Calculations on a Cl atom (bonded to Ta; Cl-Ta 2.31 Å; one of 4 alike) of intact adsorbed TaCl5 on hydroxylated α-quartz SiO2(0001) (9.7 geminal OH/nm²) (surface coverage 0.70 nm⁻²) with HSE06 ΔSCF on r2SCAN+rVV10 geometries (remark: its lab check passed, but had no case like this) yield a Cl 2p3/2 binding energy (referenced to the vacuum level of the adsorbate-free surface, calibrated to one measured line) of 204.79 eV.
Calculations on a surface Ru atom (bonded to 9 Ru, and to C of the adsorbate; 1.2 Å below the adsorbate-free surface's top heavy atom) beside the adsorbed product of the step RuCp2 → Ru(C5H5)* + C5H5* on O(2×2)/Ru(0001) surface with hcp-site O at 1/4 ML coverage (surface coverage 0.99 nm⁻²) with r2SCAN ΔSCF on r2SCAN+rVV10 geometries (remark: its lab check passed, but had no case like this; the product may have lower forms) yield a Ru 3d5/2 core-electron binding energy (CEBE) from E_F on a scale anchored to one measured line of 279.65 eV, a Ru 3d5/2 binding energy shift relative to the substrate peak of -0.35 eV, an initial-state Ru 3d5/2 chemical shift referenced to the substrate signal of -0.32 eV and a Ru 3d5/2 XPS shift due to final-state effects, measured from the substrate's own peak of -0.03 eV.
With r²SCAN, we obtain for the 17 O atoms (those within 4 Å of the defect) at an O vacancy holding two H (charge 0; as two H on metals; the missing O was bonded to 2 In and 1 Zn; nearest metals In at 2.0 Å, Zn at 2.1 Å, In at 2.1 Å, Zn at 3.6 Å and Zn at 3.6 Å) in amorphous InGaZnO4 with a low mass density of 5.53 g cm⁻³ (remark: not checked against measurements; a learned potential made the glass) an initial-state ⟨E_B(defect) − E_B(no defect)⟩ for the O 1s level of the same atoms of 0.06 eV.
With r2SCAN ΔSCF on r2SCAN+rVV10 geometries, we obtain for a C atom (in C4H10Al; bonded to 2 H, C and Al; one of 2 alike) of the adsorbed product of the step O-H* + AlEt3 → O-AlEt2* + C2H6 on amorphous HfO2 surface at a coverage of 6.7 OH per nm² (surface coverage 0.84 nm⁻²) (remark: not checked against measurements; one small patch, and a learned potential made the glass; the product may have lower forms) a C 1s core-level shift vs. C bonded to 2 H, C and Al in gas-phase Al(C2H5)3 of -1.82 eV, an initial-state part of the C 1s shift (relative to C bonded to 2 H, C and Al in gaseous AlEt3) of -1.12 eV and a final-state (screening) part of the C 1s shift (relative to C bonded to 2 H, C and Al in gaseous AlEt3) of -0.70 eV.